Calculated properties

When the (100) surface of Sc2CoSi2 (P4/mbm) (12.2 Å film) is calculated with DFT-r2SCAN, the calculated VBM–CBM gap is 0.0 eV.